First-principles data

- orthorhombic ZrTi2Bi (Cmcm): r2SCAN meta-GGA atomic volume 20.9 Å3/atom
- orthorhombic ordered Mg0.25Cd0.75Te (Amm2): HSE06 hybrid DFT calculated smallest direct gap 1.83 eV, density 5.16 g/cc, E_compound − E_competing phases 1 meV/atom
- HfWO4 (P-1): r2SCAN meta-GGA atomic volume 11.6 Å3/atom
- cubic ordered Hg0.25Cd0.75Se (P-43m): r²SCAN+rVV10 net magnetic moment μ 0.00 Bohr magnetons per atom
- hexagonal Hf6FeGa2 (P-62m): r2SCAN meta-GGA E_form -0.32 eV/atom
- titanite-type CaAlSiO4F: HSE06 hybrid DFT calculated smallest direct gap 7.27 eV
- rhombohedral Zr2MnFe3 (R-3m), (11-23) facet: r2SCAN meta-GGA workfunction 3.73 eV
- orthorhombic Sr2CdAs2 (Cmc21): r²SCAN+rVV10 density 5.10 g/cc, E_compound − E_competing phases -73 meV/atom, cohesive energy per atom 3.42 eV/atom